[DFT-r2SCAN] cobalt zinc nitride (Co6Zn2N) (Fm-3m, cubic): volume = 11 Å³ per atom
[DFT-r2SCAN] Ca4GeSi (P4/mmm): magnetic moment = 0.0 Bohr magnetons per atom
[DFT-r2SCAN] Fe2AlB2 (Pbam): heat of formation = -0.3 eV per atom
[r2SCAN+rVV10] Sr2MgCdAs2Te (R3m, rhombohedral): rigidity modulus = 32 GPa, elastic modulus (E) = 79 GPa
[RPA, on RPBE's structures] Ti2Ir3Al intermetallic (C2/m, monoclinic), (310) surface plane, sites: 2: ΔE_ads of CO at the RPA level = -1.40 eV
[DFT-PBEsol] Hf16Ni31CdAl16 (I-43m): volume = 14 Å³ per atom
[DFT-r2SCAN] ZnTaNbO6 (Cm): D_calc = 6.99 g/cm³, decomposition energy (negative if stable) = 22 meV atom⁻¹, cohesive energy of the solid = 6.36 eV per atom
[DFT-r2SCAN] Cd4In5Ga3S16 (R-3m): magnetic moment = 0.0 Bohr magnetons per atom
[revTPSS] TiCrIn5 intermetallic (Cmmm, orthorhombic): heat of formation = 0.0 eV per atom
[r2SCAN+rVV10] KY2SbTe2 (P-3m1, trigonal): heat of formation = -1.6 eV per atom
[DFT-r2SCAN] Ta2C (Cmce): heat of formation = -0.7 eV per atom [observed: Ta2C (P-3m1): formation enthalpy = -197.5 kJ/mol (298 K)]
[DFT-HSE06] sodium beryllium aluminum telluride (NaBeAlTe3) (Cc, monoclinic): computed VBM–CBM gap = 3.1 eV
[DFT-HSE06] SnGeO4 (Cmmm, orthorhombic): computed smallest valence-to-conduction band separation at the same k-point = 3.06 eV, computed band gap in the presence of spin-orbit coupling = 3.06 eV, D_calc = 6.66 g/cm³, decomposition energy (negative if stable) = 51 meV atom⁻¹
[DFT-r2SCAN] scandium nickel germanide (ScNi4Ge) (F-43m, cubic): min. optical phonon freq. (Γ point) = -48 cm^-1, maximum zone-center phonon frequency without the nonanalytic correction = 385 cm^-1
[DFT-HSE06] indium aluminum nitride (In3AlN4) (Cm, monoclinic): heat of formation = -0.3 eV per atom
[DFT-r2SCAN] calcium copper oxide (CaCu3O4) (Pm-3n, cubic): B0 = 168 GPa